First-principles data

- film of cubic CsAu(110) on tetragonal Cu2CdSiTe4(001): r²SCAN+rVV10 with HSE06 band edges Ev(CsAu) - Ev(Cu2CdSiTe4) -0.15 eV, Ec(CsAu) - Ec(Cu2CdSiTe4) -0.22 eV
- Ti5Ge3 contact to 6H-SiC(000-1): DFT (r2SCAN) interface energy E_int 1.87 J/m2
- film of monoclinic V2O5(001) on cubic Xe(100): r²SCAN+rVV10 with HSE06 band edges Ev(V2O5) - Ev(Xe) -1.75 eV, Ec(V2O5) - Ec(Xe) -5.88 eV
- CuAu(101) on Ta-terminated tungsten carbide-structured TaN(10−12): r²SCAN+rVV10 W_sep 3.53 J/m2, work of adhesion Wad (at most 2γ_metal) 2.81 J/m2, wetting angle 0 deg, interfacial separation 1.85 Å
- tetragonal Ga2AsP(112) [zincblende (110)]/tetragonal ZnGeAs2(110) stack, lattice match 2: r²SCAN+rVV10 W_sep 1.75 J/m2, minimum atom–atom separation across the interface 2.34 Å, interface dipole barrier -0.02 eV
- RuAl(110) on β-silicon nitride-structured Si3N4(10−10): r²SCAN+rVV10 with HSE06 band edges electron injection barrier 3.48 eV
- Hf substituting for Ti at the TiSi(101)/Si(001) interface, areal density 1.69 × 10¹⁴ cm⁻²: DFT (r2SCAN) (remark: an idealized interface; this method failed its lab check) interface segregation energy with respect to a bulk-like site in TiSi -0.02 eV, change in the conduction-band Schottky barrier with dopant segregation (doped − undoped) -0.01 eV
- Pm-3n W(110) on P3121 Te(10-10): r²SCAN+rVV10 with HSE06 band edges (remark: this method failed a lab check: a barrier's change between two metals on one substrate) electron injection barrier 0.38 eV, hole injection barrier 0.04 eV
- amorphous Sr0.7Al0.3O1.15 on GaN: r²SCAN with hybrid band edges (remark: a learned potential made the glass) VBO (barrier for holes) 0.627 eV
- orthorhombic Ir3Si4(100)/cubic Ir(100) stack: r²SCAN+rVV10 W_sep 4.90 J/m2, closest atomic contact across the interface 2.24 Å, contact potential difference Φ(Ir3Si4) − Φ(Ir) -1.17 eV
- substitutional S on the As site at the Pd(001)/GaAs(001) interface, areal density 1.56 × 10¹⁴ cm⁻²: DFT (r2SCAN) (remark: an idealized interface; this method failed its lab check on Si and Ge) Schottky barrier height for electrons 0.37 eV, p-type SBH 0.59 eV
- cubic C(111)/body-centered cubic Mo(111) stack: r²SCAN+rVV10 (remark: this method missed its lab check) film-normal component of the film material's bulk static dielectric tensor 5.79, electronic contribution to the film material's bulk dielectric constant along the normal 5.79